| crystal | case | method | remark | zinc 2p core-level binding energy minus its mean value in the film without defects [eV] |
|---|---|---|---|---|
| a-InGaZnO4 cooled at a rate of 270 × 10¹² K/s | Zn atom (with a share of the trapped electrons; neighbours O at 2.00, 2.01, 2.14 and 2.15 Å; nearest metal In at 2.72 Å; 5.16 Å from the defect) at an O vacancy holding one H (charge -1; as H on metal; the missing O was bonded to 2 In and 2 Ga; nearest metals Ga at 2.1 Å, In at 2.4 Å, Ga at 2.4 Å, In at 2.8 Å and In at 3.2 Å) | r2SCAN ΔSCF | not checked against measurements; a learned potential made the glass; it may ionize in a larger cell; metals trap two of the electrons, and in HSE06 such forms are almost never as stable as charge +1; includes a lasting rearrangement of the glass; without the cell's charged background, about 0.2 eV higher per unit of positive charge | -0.31 |
| amorphous In-Ga-Zn-O (In:Ga:Zn = 4:2:3) | Zn atom (neighbours O at 1.91, 1.98, 1.98 and 2.00 Å; nearest metal Zn at 2.80 Å), quenched structure 4, no defects | LAK ΔSCF on r2SCAN geometries | not checked against measurements; a learned potential made the glass | 0.26 |